First-principles data

Formula	Symmetry	Case	Theory	Result
SrGa<sub>6</sub>	P4/mmm	-	BEEF-vdW	DOS within ~0.4 eV of E<sub>F</sub> 0.307 states/eV per atom
MgLaZn<sub>2</sub>In	I-4m2	lead incorporated on the indium sublattice, 1-in-5 replacement	HSE	DOS within ~0.4 eV of E<sub>F</sub> 0.409 states/eV per atom
Mg<sub>3</sub>LaY<sub>2</sub>Zn<sub>6</sub>In<sub>3</sub>	C2	-	r²SCAN	DOS within ~0.4 eV of E<sub>F</sub> 0.451 states/eV per atom; energy relative to the composition-weighted average of MgLaZn<sub>2</sub>In and MgYZn<sub>2</sub>In in their F222 forms 2.524 meV atom⁻¹
Ga<sub>3</sub>BN<sub>3</sub>P	P3m1	-	r²SCAN+SOC	calculated maximum gap around the Fermi energy 0.686 eV; calculated energy of the lowest unoccupied state relative to the highest occupied state 0.686 eV